First-principles data

With DFT (PBEsol), we obtain for diffusion of Mn along the fcc Ir Σ5 (310)[001] symmetric tilt GB (remark: the same calculation in r2SCAN missed its lab check; may depend on the cell's width) a migration activation energy Em of interstitial(cy) Mn parallel to [001] of 1.24 eV.